Calculated properties

GaB2NSb2 in P3m1 was studied in DFT-PBEsol, where its single-crystal elastic constant C33 equals 244.3 GPa, its single-crystal elastic constant C44 equals 55.69 GPa, its ν_H equals 0.234, its longitudinal sound speed in the polycrystalline material equals 5.665 km/s, its speed of sound (shear waves, polycrystal) equals 3.338 km/s and its Debye temperature from elastic constants equals 435.8 K.

Ta4SiC2Sb in P-6m2, hexagonal was studied in DFT (LDA), where its V/N equals 14.2 Å³ per atom.

CsGaS2 (cesium gallium sulfide) in R-3m, rhombohedral (on the lattice of CsScS2) was studied in DFT (r2SCAN), where its mean NN distance equals 2.813 Å and its mean Ga-site bond distance (CN = 6) equals 2.584 Å.

Within PET-OMat-S (machine-learned potential), Na3Ba3P2Sb in P-62m is found to have a min. optical phonon freq. at Γ (imag. as negative) of 53.08 cm-1.

intermetallic CsRb2Au3Bi2 in R-3m, rhombohedral was studied in LAK, where its formation energy from the elements equals -0.54 eV atom⁻¹.

Within HSEsol, intermetallic Ba2Mg3Zn in R-3m, rhombohedral is found to have a V/N of 31.1 Å³ per atom.

Within MGGAC, LiInTe2 (lithium indium telluride) in P-3m1, trigonal (at 6 GPa) is found to have a theoretical E_gap of 0.98 eV. Experiment gives LiInTe2 (chalcopyrite, I-42d) at ambient pressure a band gap of 1.46 eV.

SnGe3C2 in P3m1, trigonal (-1.6% biaxial strain in the (0001) plane) was studied in OFR2, where its density of states within about 0.2 eV of the Fermi energy equals 0.152 states/eV per atom, its strain-induced change in total energy equals 6.330 meV/atom and its average of the two in-plane principal stresses (tension taken as positive) equals -3.609 GPa.